DFT results

LiUN2 (space group I41/amd), (001) facet, 16.5 Å film / r²SCAN / ionization energy: 2.0 eV
Ti2WMoC4 (space group R3m), (11-20) surface, 6.1 Å film / r²SCAN / density of electronic states g(E) within roughly 0.2 eV on either side of the Fermi level: 0.382 states/eV per atom
MgPb3S3Se (space group P1), point defect Va_Mg⁰, 32-atom cell, from the pure elements / r²SCAN / defect formation enthalpy ΔHf: 4.1 eV
Sr2Ag2NiO2Se2 (space group I4/mmm), (100) facet, 7.9 Å film / PBEsol / E_vac − EF: 3.3 eV
MgGaNO (space group Pca21), (100) facet, 11.2 Å film / HSE06 / computed minimum direct energy gap: 2.971 eV
Au2Ag3Cu2 (space group Cmmm), (110) facet, 12.0 Å film / HSE06 / E_vac − EF: 4.3 eV
HfPdAgAl (space group F-43m), (110) surface, 9.1 Å film / MS-PBEl / computed band gap: 0.0 eV
NbCo2Cu (space group Fm-3m) / PBEsol / bulk modulus K: 233 GPa
Y5RhPd4 (space group P4/mmm) / MS-B86bl / density of electronic states g(E) within roughly 0.2 eV on either side of the Fermi level: 0.569 states/eV per atom
ordered Sr0.5Ca0.5MgZnGe2 (space group C222) / PET-OMAD-S (machine-learned potential) / mean atomic volume: 21 A^3/atom
HfZr2CrN4 (space group I-4m2), point defect Zr_Hf⁰, 32-atom cell / r²SCAN / average outward displacement of the defect's nearest neighbors: 0.027 Å / maximum change in position of a host atom: 0.027 Å
NbNi2Al5 (space group C2/m) / r²SCAN / cell parameter a: 5.584 Å / unit cell dimension b: 5.582 Å / c-axis length: 7.613 Å
Ir3InAl2 (space group P4/mmm), (110) facet, 6.3 Å film / WC / density of electronic states g(E) within roughly 0.2 eV on either side of the Fermi level: 0.692 states/eV per atom
CaPdO3 (space group Cmcm) / GW (G0W0@r2SCAN) / computed largest energy gap near the Fermi level: 2.088 eV / computed HOMO-LUMO energy gap ΔEHL: 2.088 eV
Au3Cu (space group Pm-3m), Sc substituting for Au, 1 in 24 / PBEsol / density of electronic states g(E) within roughly 0.4 eV on either side of the Fermi level: 0.332 states/eV per atom
FeCo2Ni2 (space group R-3m), (0001) facet, 10.1 Å film / PBEsol / E_vac − EF: 5.3 eV
Mg3CdZn4O8 (space group P3m1), neutral Zn vacancy (site 1 of 4), 48-atom cell, from the pure elements / r²SCAN / defect formation enthalpy ΔHf: 6.1 eV
CrPt6In (space group P4/mmm), point defect Cu_Cr, 1 in 4 / HSEsol / density of electronic states g(E) within roughly 0.4 eV on either side of the Fermi level: 0.601 states/eV per atom / spin polarization near the Fermi level: 9.90 % / maximum atom-resolved spin moment: 3.337 μ_B
Al2Ge2O7 (space group P21/c), (010) facet, 14.4 Å film / HSE06 / ionization energy: 9.0 eV
SrTeO4 (space group P2/c), (010) facet, 12.1 Å film / PBEsol+D3 / ionization energy: 5.4 eV
AgIn (space group P6/mmm), point defect Au_Ag, 1 in 18 / PET-MAD-S 1.6 (machine-learned potential) / substitutional energy: -0.4 eV
MoCrAs4 (space group Cm) / r²SCAN / density of electronic states g(E) within roughly 0.4 eV on either side of the Fermi level: 0.446 states/eV per atom
Ca2Ir2GaSi (space group P4mm), Na substituting for Ca (8-fold site), 1 in 8 / r2SCAN+SOC (remark: doubtful: it includes the strain energy of another functional's geometry) / substitutional energy: 1.0 eV
MgScZn3 (space group Cmcm) / r2SCAN+rVV10 / formation energy: -0.3 eV/atom